Calculated properties

ωB97M-V/SMD//B3LYP-D4 gives the second transition state in the aqueous oxidation of the Si-Si bond of SiH(OH)2-SiH3 (a cluster model of silicon) by peracetic acid (3 further explicit waters, etchant at 1 mol/L, multistep oxidation; at this point: Si-O forms, Si-Si breaks, O-O breaks and H transfer) a Si–Si(leaving group) Wiberg bond index of 0.79, an IAO atomic charge at the Si centre of 1.30 e and an IAO atomic charge on the departing Si atom of 0.29 e. ωB97M-V/SMD//B3LYP-D4 gives the second transition state in the aqueous cleavage of the Si-Si bond of SiH2(OH)-SiH2SiH3 (a cluster model of silicon) by F⁻ (3 further explicit waters, etchant at 1 mol/L, associative path; at this point: Si-Si breaks) a Si–Si(leaving group) Wiberg bond index of 0.34, an IAO atomic charge at the Si centre of 1.31 e and an IAO atomic charge on the departing Si atom of -0.29 e. ωB97M-V/SMD//B3LYP-D4 predicts that the second transition state in the aqueous cleavage of the Si-Si bond of Si(OH)3-SiH3 (a cluster model of silicon) by HF (2 further explicit waters, etchant at 1 mol/L, associative path; at this point: Si-Si breaks and 2 H transfers) has a Si–Si(leaving group) Wiberg bond index of 0.14, an IAO atomic charge at the Si centre of 1.96 e and an IAO atomic charge on the departing Si atom of -0.30 e. ωB97M-V/SMD//B3LYP-D4 predicts that the first transition state in the aqueous cleavage of the Si-Si bond of SiF-Si at a corner of a ten-atom cage cut from silicon and capped with H, as on a (111) face (a cluster model of silicon) by OH⁻ (3 further explicit waters, etchant at 1 mol/L, associative path; at this point: Si-O forms) has a Si–Si(leaving group) Wiberg bond index of 0.96, an IAO atomic charge at the Si centre of 0.61 e, an IAO atomic charge on the departing Si atom of 0.21 e and a WBI(Si–O, forming) of 0.06. ωB97M-V/SMD//B3LYP-D4 predicts that the first transition state in the aqueous cleavage of the Si-Si bond of SiH2(OH)-SiF3 (a cluster model of silicon) by HF (3 further explicit waters, etchant at 1 mol/L, associative path; at this point: Si-F forms and 2 H transfers) has a Si–Si(leaving group) Wiberg bond index of 0.86, an IAO atomic charge at the Si centre of 0.86 e, an IAO atomic charge on the departing Si atom of 1.58 e and a WBI(Si–F, forming) of 0.30. ωB97M-V/SMD//B3LYP-D4 gives the second transition state in the aqueous cleavage of the Si-Si bond of SiH2(OH)-Si(SiH3)2GeH3 (a cluster model of SiGe) by OH⁻ (3 further explicit waters, etchant at 1 mol/L, associative path; at this point: Si-Si breaks) a Si–Si(leaving group) Wiberg bond index of 0.54, an IAO atomic charge at the Si centre of 1.16 e and an IAO atomic charge on the departing Si atom of -0.30 e. ωB97M-V/SMD//B3LYP-D4 gives the second transition state in the aqueous oxidation of the Si-Si bond of Si(SiH3)F2-SiH3 (a cluster model of silicon) by H2O2 with F⁻ (3 further explicit waters, etchant at 1 mol/L, its parts already together, multistep oxidation; at this point: Si-O forms, Si-Si breaks, O-O breaks and 3 H transfers) a Si–Si(leaving group) Wiberg bond index of 0.65, an IAO atomic charge at the Si centre of 1.35 e and an IAO atomic charge on the departing Si atom of 0.24 e. ωB97M-V/SMD//B3LYP-D4 predicts that the second transition state in the aqueous oxidation of the Si-Si bond of SiF-Si at a corner of a ten-atom cage cut from silicon and capped with H, as on a (111) face (a cluster model of silicon) by peracetic acid (3 further explicit waters, etchant at 1 mol/L, multistep oxidation; at this point: Si-O forms, Si-Si breaks, O-O breaks and H transfer) has a Si–Si(leaving group) Wiberg bond index of 0.76, an IAO atomic charge at the Si centre of 0.84 e and an IAO atomic charge on the departing Si atom of 0.18 e. ωB97M-V/SMD//B3LYP-D4 predicts that the second transition state in the aqueous cleavage of the Si-Si bond of Si(OH)3-SiH2OH (a cluster model of silicon) by F⁻ (3 further explicit waters, etchant at 1 mol/L, associative path; at this point: Si-Si breaks) has a Si–Si(leaving group) Wiberg bond index of 0.28, an IAO atomic charge at the Si centre of 1.88 e and an IAO atomic charge on the departing Si atom of 0.22 e. ωB97M-V/SMD//B3LYP-D4 predicts that the intermediate in the aqueous oxidation of the Si-Si bond of Si(OH)F-Si on an edge of a ten-atom cage cut from silicon and capped with H, as on a (100) face (a cluster model of silicon) by H2O2 (3 further explicit waters, etchant at 1 mol/L, multistep oxidation; at this point: adduct) has a Si–Si(leaving group) Wiberg bond index of 0.87, an IAO atomic charge at the Si centre of 1.17 e and an IAO atomic charge on the departing Si atom of -0.04 e. ωB97M-V/SMD//B3LYP-D4 predicts that the second transition state in the aqueous cleavage of the Si-Si bond of SiH2(OH)-SiH2OH (a cluster model of silicon) by HF2⁻ (3 further explicit waters, etchant at 1 mol/L, associative path; at this point: Si-Si breaks) has a Si–Si(leaving group) Wiberg bond index of 0.31, an IAO atomic charge at the Si centre of 1.32 e and an IAO atomic charge on the departing Si atom of 0.26 e. ωB97M-V/SMD//B3LYP-D4 predicts that the first intermediate in the aqueous cleavage of the Si-Si bond of SiH(OH)-SiH2 in the ring SiH(OH)(SiH2)3 (a cluster model of amorphous silicon) by HF (3 further explicit waters, etchant at 1 mol/L, associative path; at this point: adduct) has a Si–Si(leaving group) Wiberg bond index of 0.74, an IAO atomic charge at the Si centre of 0.94 e, an IAO atomic charge on the departing Si atom of -0.01 e and a new-bond Si–F Wiberg index of 0.39.